With rev-vdW-DF2, we obtain for Sn_Ti in TiSi(210) (Si/Ti-terminated, site depth 0.4 Å) (lattice constants b < c < a, Sn shifts off the site in the relaxed structure) (remark: this method missed its lab check on pure metals) a substitution energy (Sn taken from solid α-Sn, Ti returned to solid Ti) of 1.76 eV and a segregation energy (from the like site 5.1 Å deep, negative if this site is favored) of -2.80 eV.